First-principles data

We ran LDA (VWN) on orthorhombic Ge2N4Si (Imma, No. 74) (remark: doubtful: it includes the strain energy of another functional's geometry) and found that its energy of mixing from Si3N4 and Ge3N4 in the Fd-3m structure is -9.503 meV/atom.
We ran MS2 on Si2GeN4 (Fd-3m) (remark: doubtful: it includes the strain energy of another functional's geometry) and found that its energy of mixing from Si3N4 and Ge3N4 in the Fd-3m structure is -42.22 meV/atom.